r2SCAN predicts that the (001) facet of Ta-Nb-Mn compound Ta2Nb2Mn in I4/mmm, tetragonal (slab thickness = 8.1 Å) has a mean nearest-neighbor separation of 2.742 Å, a slab thickness between the outermost nuclei of 6.380 Å and a shortest nearest-neighbor distance of 2.694 Å.
PBEsol gives a 2D sheet of ordered In0.5Al0.375Ga0.125S0.75Se0.25 a formation energy per atom of -0.64 eV/atom.
PBEsol gives the Pt-Zn compound Pt5Zn in P4/mmm, tetragonal a V/N of 14.7 Å3/atom.
SOGGA11 predicts that the Ti-Nb-Co-Al compound TiNbCo5Al in P4/mmm, tetragonal has a density of electronic states g(E) within roughly 0.4 eV on either side of the Fermi level of 0.688 states/eV per atom, a spin polarisation near the Fermi level of -17.86 % and a largest atomic spin magnetic moment of 0.473 Bohr magnetons.
HSE06 gives Ga4NAs2Sb in I-42m, tetragonal a calculated minimum vertical band gap of 1.034 eV.
r2SCAN predicts that the In-Al compound In2Al in C2/c, monoclinic has a lattice parameter along the a axis of 9.030 Å, a lattice parameter b of 7.038 Å and a cell length c of 5.657 Å.
r2SCAN predicts that the Ba-La-Ag compound BaLa3Ag4 in P4/mmm, tetragonal has a density of electronic states g(E) within roughly 0.4 eV on either side of the Fermi level of 0.890 states/eV per atom.
r2SCAN predicts that the Mn_Cr defect in scandium chromium oxide ScCrO4 in Cmcm, orthorhombic (1 out of 6) has a substitutional energy of 1.18 eV.
r2SCAN predicts that the (010) facet of Hf-Rh-Pd compound Hf4RhPd in Cmmm, orthorhombic (slab thickness = 10.5 Å) has a surface energy of 2.61 J/m2.
r2SCAN+D3(BJ) predicts that Sb3SeS2 in P1, triclinic (remark: doubtful: it includes the strain energy of another functional's geometry) has a formation energy per atom of -0.16 eV/atom.
r2SCAN gives the V_F (q = 0) defect in Hg2Zn2OF6 in Fd-3m, cubic (44 atoms per supercell) an average outward relaxation of the first-neighbor shell around the defect of 0.106 Å and a maximum host-atom displacement Δr_max of 0.126 Å.
r2SCAN+rVV10 gives the (10-10) facet of Cu-Zn-Al compound Cu4Zn3Al2 in P-3m1, trigonal (slab thickness = 7.2 Å) (remark: doubtful: the cells may differ in a second way, such as a distortion that only some of them made, so their differences needn't come from the stated change) a density of electronic states g(E) within roughly 0.2 eV on either side of the Fermi level of 0.270 states/eV per atom.
HSE06 gives the (010) facet of Sc-Au-Ag compound Sc6Au5Ag in Cmmm, orthorhombic (slab thickness = 14.3 Å) a density of electronic states g(E) within roughly 0.2 eV on either side of the Fermi level of 0.637 states/eV per atom.
HSE03 gives a 2D sheet of GeSb2Se4 in R3m, rhombohedral (layer count 1) (remark: doubtful) an electron affinity of 5.47 eV.
HISS+SOC predicts that a 2D sheet of ordered GaSe0.75S0.25 in Pmc2_1, orthorhombic (layer count 1) (remark: doubtful) has an electron affinity of 3.48 eV.
PET-OMat-S (machine-learned potential) gives the Bi_Sr (q = 0) defect in Sr-Ca-Ag-Bi compound SrCaAgBi in F-43m, cubic (relative to the pure elements, supercell of 32 atoms) a formation enthalpy of 2.03 eV.
r2SCANh predicts that the Ga_Si defect (6-fold site) in HfGe2Si3N8 in C2/m, monoclinic (1 out of 6) (remark: doubtful: the moment doesn't fit the electron count, so bands are partly filled on this k-mesh) has a calculated largest Eg near the Fermi energy of 2.021 eV, a calculated highest occupied to lowest unoccupied eigenvalue gap of 0.000 eV, a net magnetic moment of the simulation cell (spin only) of 0.750 Bohr magnetons and a largest atomic spin magnetic moment of 0.100 Bohr magnetons.
r2SCAN gives Zn substituting for As in Ag3AsO4 in P-43n (1 in 4) a lattice parameter along the a axis of 6.083 Å, an average distance from the impurity site to the 4 nearest atoms of 1.954 Å and an atomic volume change ΔΩ/Ω0 of -2.713 %.
PBEsol predicts that B3AlNP3 in Amm2, orthorhombic has a formation energy per atom of -0.46 eV/atom.
HSE06 gives the (010) facet of potassium tin hydride KSnH in P2_1/m, monoclinic (slab thickness = 6.9 Å) an electron affinity of 1.44 eV.
r2SCAN predicts that the Nb-Au compound NbAu4 in I4/m, tetragonal (remark: doubtful: the average over energy may be far from the value at the Fermi level itself, and can even change the other way) has a density of electronic states g(E) within roughly 0.4 eV on either side of the Fermi level of 0.722 states/eV per atom.
PET-OMat-S (machine-learned potential) gives Tl2HfCl4Br2 in C2/m an arithmetic mean of the Voigt and Reuss shear moduli of 1.96 GPa, a Young's modulus (Voigt–Reuss–Hill average) of 5.33 GPa, a Poisson's ratio (Voigt–Reuss–Hill average) of 0.359, a polycrystalline P-wave velocity of 1.346 km s⁻¹, an aggregate shear-wave velocity VS of 0.632 km s⁻¹ and a Debye temperature (elastic) of 65.76 K.
r2SCAN+SOC gives the Zr-Mg-Ti-Ru compound Zr4MgTi11Ru8 in I4mm, tetragonal a density of electronic states g(E) within roughly 0.4 eV on either side of the Fermi level of 0.699 states/eV per atom.
r2SCAN predicts that Pd3Ni3AgAu2In6 in R3, rhombohedral has a V/N of 18.0 Å3/atom.